Computed values

| compound | system | theory | remark | lower bound on the base-10 logarithm of the uptake rate on Ru(0001) relative to SiOCH at 150 °C | log10(uptake rate on Ru(0001) / uptake rate on SiOCH) at 150 °C, upper limit |
|---|---|---|---|---|---|
| adsorbate-free Ru(0001) against model SiOCH (methylated a-SiO₂, 2.8 Si-bound CH₃ and 1.4 OH per square nanometre) | initial uptake of (2,4-dimethylpentadienyl)(ethylcyclopentadienyl)ruthenium after the inhibitor 3-hexyne (100 Pa; a layer with a one-molecule gap in each cell wherever it stays), gas-phase precursor at a pressure of 10 Pa | transition-state theory on rev-vdW-DF2//r²SCAN+rVV10 (no better than guessing on published processes) | this method missed its lab check on sticking probabilities; first steps on ideal surfaces, not a film's selectivity; one patch of a glass that a learned potential made; the limits are for a further step that takes 1 s or no time; the slab may have a lower form; this approach missed its lab check on selectivity; uptake on Ru(0001) is rough; uptake on SiOCH may be too low | -2.7 | -1.3 |